First-principles data

LDA on r2SCAN+rVV10 geometries run on shorted metal-ferroelectric-metal structure of Pca2_1 Hf0.5Zr0.5O2(111) with Ru(0001) as top and bottom electrodes, 6 cation planes thick, ordered alloy, hcp Ru strained to fit the film, abrupt single-domain model, polarization counted from cubic fluorite, with In in place of all the outermost cations and 1/2 O removed for each outermost cation at its top interface, polarized away from the top interface (remark: not checked against measurements) finished: Δ(E_CBM − E_F) at the top interface relative to the stoichiometric termination = 0.83 eV
HSE06 at r2SCAN's lattice run on cubic Y2O3 (Ia-3, no. 206), complex formed by Al incorporated on the Y sublattice and Hf incorporated on the Y sublattice, C1-symmetric defect with net charge 0 finished: mean Al–O distance (defect Al to 3 O neighbours) = 1.826 angstrom
r2SCAN+rVV10 run on SiO2 (amorphous, free surface OH: 1.4 nm⁻²), etch step (*O)2SiF2 + HF(g) + HF(g) → (*O)SiF3 + *OH + HF(g) (HF breaking the Si-O back bond, with a second HF as the proton's relay; once the site has reacted with 1 HF), Si site with initial bond lengths Si-F 1.58, 1.58 Å and Si-O 1.59, 1.61 Å, breaking the 1.59 Å bond, 1.45 nm² cell (remark: one patch of a glass that a learned potential made; one site of one small amorphous model; other bonds change too; the product has a lower form; the surface is metastable, as it has a lower form) finished: highest occupied energy level of the slab relative to vacuum after the reaction step and removal of any gaseous product = -7.61 eV, E_LUMO of the reacted slab (E_vac = 0, any gas product removed) = -1.96 eV, change in outward dipole moment per cell after the reaction step and removal of any gaseous product, relative to the surface before the step = 0.05 e Å
CCSD(T)//ωB97X-D3(BJ) run on homogeneous gas-phase protolytic reaction between HfI4 and PH3 producing Hf(PH2)I3 and HI (remark: the same calculation in ωB97M-V missed its lab check on activation energies; its basis overbinds saddles with such heavy atoms, so the barrier is probably too low) finished: enthalpy barrier at 298 K with respect to the free reactants on the singlet potential energy surface = 137.6 kJ/mol
HSE06 run on HfO2 (Pca21, no. 29), complex formed by La incorporated on the Hf sublattice and La incorporated on the Hf sublattice, lowest-energy configuration for each charge state (remark: not checked against measurements) finished: minimum principal component of the elastic dipole tensor for q = 0 (positive = expansive) = 29.5 eV, median of the three elastic dipole tensor eigenvalues for the defect with charge 0 (positive when the crystal tends to expand) = 36.7 eV, P_1 in the 0 charge state (elastic dipole principal values ordered P_1 ≥ P_2 ≥ P_3, positive for dilatation of the crystal) = 47.7 eV
r2SCAN-D4/SMD//B3LYP-D4 with 12 explicit outer waters run on [La(C2O4)(H2O)6]⁺(aq) + C2O4²⁻(aq) ⇌ [La(C2O4)2(H2O)4]⁻(aq) + 2 H2O, ligand, in any protonation state: oxalate (remark: the same calculation in ωB97M-V/SMD missed its lab check; the method's mean absolute error on like measurements is 2.9 log units) finished: log K for binding at 25 °C = 4.3
ωB97X-D3(BJ) run on homogeneous gas-phase protolytic reaction between Ga(CH3)I2 and HI producing GaI3 and CH4 finished: newly formed Ga–I bond distance in product 1 = 2.44 angstrom, first-product Mayer bond order for the newly created Ga–I bond = 1.18, q_Hirshfeld(Ga) in product 1 = 0.32 e, H-C distance (new bond, second product) = 1.10 angstrom, H–C Mayer bond order in the second product (new bond) = 1.00
TASK run on C on O's site with added H near the interface of amorphous Al2O3 on amorphous InGaZn4O7, 6.6 Å into the amorphous InGaZn4O7 from interface 1 (remark: one site in one model; the glass itself may hold the carrier; the passivant doesn't stay bonded at the defect; includes a wider rearrangement of the stack; an unsure charge correction; its depth differs with its charge; the same calculation in HSE06 missed its lab check) finished: +5/+3 trap level above the valence band edge of amorphous InGaZn4O7 = 1.62 eV
transition-state theory on r2SCAN+rVV10 run on one W atom adsorbed on the Al(111) slab with an applied equibiaxial tensile strain of 1.5% (remark: not checked against measurements; the prefactor is assumed, and may be tenfold off; only a scale, as the barrier is under 3 kT) finished: adatom-surface atom exchange rate per path at 250 °C = 6.5e+11 s⁻¹, adatom-surface atom exchange rate per path at 400 °C = 1.6e+12 s⁻¹
r2SCAN+rVV10 run on pristine Mo(110), band of the bend of CH bonded to two C and Co (mixed with the C-C stretch of CH bonded to two C and Co; the highest in wavenumber of 6 such; 2 modes per cell) at the reacting site after the step CoCp(CO)2 → Co(C5H5)(CO)* + CO*, A_cell = 1.1 nm² (remark: the product may have lower forms) finished: relative weight of the specified vibration in the band = 59 %
r2SCAN on HSE06 geometries run on diamond-cubic Ge, Mn on a lattice site, at the measured lattice, charge -1, spin 2, about Cs symmetry, nucleus: Ge with 4 Ge at 2.42 to 2.46 Å, 4.06 Å from the atom with the most spin, mean of 2 alike (remark: the isotropic part lacks core polarization) finished: isotropic ⁷³Ge hyperfine constant = -3.48 MHz, anisotropic ⁷³Ge hyperfine coupling constant b (A∥ = a + 2b) = -0.26 MHz
PBEsol on r2SCAN geometries run on Mg_Ti in a-TiB2, averaged over sites (remark: not checked against measurements; a learned potential made the glass) finished: site-substitution energy against elemental bulk Mg and Ti = 2.22 eV
BEEF-vdW on rev-vdW-DF2 geometries run on 4H-SiC(0001) surface with 1 ML OH (one per outermost Si atom), ordered monolayer of the aminosilane C16H21NSi (O-H* + R-SiMe2(NMe2) → O-SiMe2R* + HNMe2, R = biphenyl-4-yl) (remark: not checked against measurements; on the hexagonally stacked one of this polytype's two terraces; a small difference, which magnifies errors) finished: differential reaction energy per molecule from 2.44 to 3.05 molecules/nm² (negative = favorable) = 0.9 eV
HSE06 at r2SCAN's lattice run on monoclinic ZrO2 (P21/c, no. 14), complex formed by Ge incorporated on the Zr sublattice and N incorporated on the O sublattice, charge +4, at a 3-fold site of O, C1 symmetry, local vibrational mode: the highest of 2, mainly a stretch of O-N (remark: its lab check passed, but had no case like this) finished: harm. freq. = 1355 cm-1
CCSD(T)//ωB97X-D3(BJ) run on gas-phase dissociative ionization e⁻ + Mo(NtBu)Me → Mo(NtBu) + CH3⁺ + 2 e⁻ (remark: not checked against measurements; some of this molecule's thresholds have a large triples correction; a ground state's spin is unsure; spin-contaminated) finished: thermochemical reaction threshold ΔE(0 K) = 12.56 eV
r2SCAN ΔSCF on r2SCAN+rVV10 geometries run on hexagonal La2O3(0001) hydroxylated to 10.0 OH groups/nm², C atom (in C7H11NZr; bonded to 3 H and N; one of 2 alike) of the adsorbed product of the step O-H* + O-Zr(C5H5)(NMe2)2* → (O)2Zr(C5H5)(NMe2)* + HNMe2 (earlier: ZrCp(NMe2)3 binds at O-H and loses NMe2 as HNMe2), 0.83 nm⁻² coverage (remark: not checked against measurements; one of several forms of this termination; the surface is metastable, as it has a lower form; the product may have lower forms) finished: initial-state part of the C 1s shift (relative to C bonded to 3 H and N in gaseous ZrCp(NMe2)3) = -0.81 eV
r2SCAN+rVV10 run on amorphous Si3N4 with areal densities of 4.3 × 10¹⁴ NH2/cm² and 4.3 × 10¹⁴ NH/cm², C atom (in a molecule with no bond to the surface; bonded to 3 H and Si; one of 6 alike) of intact adsorbed SiMe3(NHSiMe3), 0.86 nm⁻² coverage (remark: one small patch, and a learned potential made the glass; the surface is metastable, as it has a lower form) finished: interatomic distance between bonded C and H atoms = 1.09 angstrom, interatomic distance between bonded C and Si atoms = 1.88 angstrom, height z (z = 0 at the top heavy atom of the adsorbate-free surface) = 2.7 angstrom
HSE06 run on DB_As (back bonds to two Ga and one In) near the interface of Al2O3 with (110)-oriented In0.5Ga0.5As, 1.0 Å into the In0.5Ga0.5As from interface 1, the upper (110) face of In0.5Ga0.5As against Al2O3, total charge 0, reaction: among the atoms of As• + HF, a step that breaks As-H and forms As-H (remark: one path at one site in one model; a more direct path may be much lower; not checked against measurements) finished: reverse activation energy = 2.23 eV
r2SCAN ΔSCF run on metal-insulator-metal stack (amorphous Ta2O5, TiN(001) electrodes, O excess of 5.2 atoms/nm²), Ti atom (bonded to 1 O at 1.80 Å and 4 N at 1.98 to 2.28 Å; 2.3 Å from the defect's centre; in the electrode's outer plane) at an N vacancy (in the electrode's outer plane) in a stack (remark: atoms' shifts narrowly missed their lab check; one small model of the interface) finished: Ti 2p3/2 BE (vs. E_F, calibrated to one measured line) = 455.82 eV, Ti 2p core-level shift relative to the mean binding energy inside the defect-free electrode = 0.77 eV
r2SCAN run on a-InGaZnO (In:Ga:Zn = 1:4:1), O atom (bonded to 1 In, 1 Ga and 1 Zn; 3.45 Å from the defect) at an O vacancy holding two H (charge +2; as one H on metal and a hydroxyl; the missing O was bonded to 1 In, 1 Ga and 1 Zn; nearest metals Ga at 2.1 Å, Zn at 2.2 Å, In at 2.7 Å, Ga at 2.8 Å and Zn at 3.1 Å) (remark: not checked against measurements; a learned potential made the glass; without the cell's charged background, about 0.2 eV higher per unit of positive charge; with the core hole its sign may differ) finished: initial-state contribution to the O 1s binding energy shift from the average over O atoms in the defect-free film = 0.19 eV, initial-state O 1s core-level shift (CLS) from the same atom's binding energy in the pristine structure = 0.21 eV
CCSD(T)//ωB97X-D3(BJ) run on homogeneous gas-phase protolytic reaction between Ta(CH3)3Cl2 and HCl producing Ta(CH3)2Cl3 and CH4 (remark: the same calculation in ωB97M-V missed its lab check on activation energies; its basis overbinds saddles with such heavy atoms, so the barrier is probably too low) finished: enthalpy barrier at 298 K with respect to the free reactants on the singlet potential energy surface = 29.1 kJ/mol
DD-PBE0 on HSE06 geometries run on anatase TiO2, Mn incorporated on the Ti sublattice, charge -1, spin 2, about D2d symmetry, nucleus: Ti with 6 O at 1.92 to 2.02 Å, 3.02 Å from the atom with the most spin, mean of 4 alike (remark: hardly checked against measurements for such a metal) finished: ⁴⁷Ti isotropic hyperfine coupling constant = -0.76 MHz, A_dip(⁴⁷Ti) (A∥ = A_iso + 2A_dip) = -0.21 MHz
RPBE ΔSCF on r2SCAN+rVV10 geometries run on bare Cu(100) surface, C atom (bonded to 2 C and N, and to Cu of the surface) of intact adsorbed aniline, 0.99 nm⁻² coverage (remark: not checked against measurements) finished: core-level C 1s binding-energy shift (relative to C bonded to N and 2 C in gaseous aniline, after adding the adsorbate-free surface's work function) = -1.09 eV
r2SCAN+rVV10 run on freestanding Hf0.5Zr0.5O2 membrane with (010) faces and 6 cation layers, derived from the monoclinic P21/c polymorph, Hf and Zr on alternate atomic planes, top and bottom surfaces each with 2 × (2 F in place of one O) per 27 Å² cell (remark: not checked against measurements) finished: mean cation–F bond length for 2-coordinate F on the lower-vacuum-level side = 2.15 angstrom, average QTAIM atomic charge of F coordinated to 2 cations at the surface with the lower vacuum level = -0.74 e, mean cation–O bond length for 3-coordinate O on the lower-vacuum-level side = 2.07 angstrom, average QTAIM atomic charge of O coordinated to 3 cations at the surface with the lower vacuum level = -1.28 e
rev-vdW-DF2 run on clean silver (111) surface, ordered monolayer of the alcohol C10H5F17O (R-OH → RO* + ½ H2, R = 1H,1H,2H,2H-perfluorodecyl), 3.47 molecules/nm², 1 per cell (remark: not checked against measurements) finished: energy change per molecule on reaction of the gas with the uncoated surface (negative if energy is released) = -0.37 eV, energy change per unit area on reaction of the gas with the uncoated surface (negative if energy is released) = -1.3 eV/nm², φ (uncoated substrate) = 4.81 eV
LDA run on (Sc + Mo)-doped rutile TiO2 (16-f.u. cell, Ti sites substituted with 2 Sc and 1 Mo), lowest-energy arrangement found, fully relaxed cell, space group Fmm2, axes of the ideal rutile cell with a ≤ b (remark: the same calculation in PBEsol on the r2SCAN+rVV10 structure missed its lab check; the rutile cell can't hold a distortion that may lower it; functionals give different space groups) finished: aa component of the electronic dielectric tensor = 7.17, relative permittivity at optical frequencies for E ∥ b = 7.17, high-frequency dielectric constant along c = 8.30
r2SCAN+rVV10//rev-vdW-DF2 run on solid Cd(C6H12N2)(Me)2 (C6H12N2 has SMILES C1CN2CCN1CC2), crystal of discrete molecules packed in Pnma, primitive cell of 4 f.u. (remark: the same calculation in rev-vdW-DF2 missed its lab check on differences between like compounds) finished: static sublimation energy without vibrational contributions = 123.1 kJ/mol, enthalpy of sublimation at 298 K = 117.9 kJ/mol
PBEsol run on AlN(10-10) with 1 ML OH atop surface Al and 1 ML H atop surface N (one per site), band of the symmetric Hf-N stretch of N bonded to two C and Hf (mixed with the rock of CH3 bonded to N; symmetric N-C stretch of CH3 bonded to N; one mode per cell) at the reacting site after the step O-H* + Hf(NMe2)4 → O-Hf(NMe2)3* + HNMe2, A_cell = 0.9 nm² (remark: not checked against measurements; the product may have lower forms) finished: out-of-plane IR intensity per cell = 5.2 km/mol
PBEsol on HSE06 geometries run on diamond cubic Si (Fd-3m, no. 227), complex formed by Ga on a lattice site and a Co interstitial defect, charge 0, spin 1, about C3v symmetry, nucleus: Si with 4 Si at 2.35 to 2.36 Å, 4.55 Å from the atom with the most spin, mean of 3 alike finished: spin density integrated over the atom's Voronoi cell = 0.008 electrons
r2SCAN run on TiAl3 (I4/mmm), Be migration by the vacancy mechanism, on Al's site, paired with a vacancy of Al finished: magnetic moment of Be at the transition state = 0 Bohr magnetons, defect relaxation volume in the saddle-point configuration = -3.6 Å³, closest Be-Al contact in the saddle-point configuration = 2.31 angstrom, closest Be-Ti contact in the saddle-point configuration = 2.59 angstrom
PBE0-D3(BJ)/SMD//B3LYP-D4 run on the aqueous cleavage of the Si-Si bond of SiHF-Si on an edge of a ten-atom cage cut from silicon and capped with H, as on a (100) face (a cluster model of silicon) by HF with H3O⁺, 3 further explicit waters, etchant at 1 mol/L, its parts already together, an alternative to the lowest path found, associative path (remark: this method missed its lab check; the vibrations don't confirm a saddle) finished: effective activation Gibbs energy at 25 °C (maximum rise above the lowest preceding minimum, reactants included) = 116.2 kJ/mol
PBEsol on r2SCAN geometries run on interstitial Rh atom in densified a-SiO2, mean over the most stable site of each cell (remark: not checked against measurements; the glass is a bond-switching model) finished: (2+/+) charge transition level above the VBM = 1.12 eV, (+/0) charge transition level above the VBM = 2.60 eV, (0/-) charge transition level above the VBM = 3.73 eV